formula	space group	case	theory	result
Br₃H₄MnN	No. 173	on the lattice of H4FeNBr3	HSE06	largest spin moment on one atom 4.540 μB
CoPd₇Si₂	No. 139	-	PBEsol+SOC	largest spin moment on one atom 2.111 μB; largest orbital moment on one atom, in size 0.152 μB